1. orthorhombic Ba2PdPtGe6 in Amm2, No. 38: DFT-PBEsol crystal density 7.952 g/cc, mean nearest-neighbour (NN) spacing 2.689 angstrom, cell length a 6.417 angstrom, b lattice parameter 6.452 angstrom, c-axis length 10.21 angstrom, mean distance d_avg of the 17 nearest atoms from the Ba site 3.451 angstrom
2. KTaO3 in Pm-3m, +2.4% shear strain between [001] and [110]: rev-vdW-DF2 E_strain 2.322 meV atom⁻¹, shear stress 2.402 GPa
3. GeS2 in I-42d, +3% biaxial strain in the (001) plane, other dimensions held: DFT-HSE06 calculated E_g 3.81 eV [experiment: unstrained GeS2 (amorphous): optical gap = 3.2 eV (298 K, approximate)]
4. Zr2InN in R-3m: SevenNet-0 (machine-learned potential) enthalpy of formation -1.09 eV/atom